Within r2SCAN+rVV10, a bilayer of WSiGeN4 (N-Si-N-W-N-Ge-N from the bottom) on MoSi2N4 in AbBcBbA CaAbAaC stacking (sites lettered from the bottom, anions in capitals, strained to a common lattice) (remark: not checked against measurements) is found to have a valence band maximum at the Γ point with respect to the top-surface vacuum level of -5.692 eV, a layer-projected weight of the valence band maximum (VBM) on layer 1 from the bottom of 2 %, a layer-projected weight of the valence band maximum (VBM) on layer 2 from the bottom of 98 %, a CBM at K vs. vacuum (top surface) of -4.383 eV, a layer 1 character of the conduction-band minimum (bottom layer = 1) of 100 % and a layer 2 character of the conduction-band minimum (bottom layer = 1) of 0.00 %.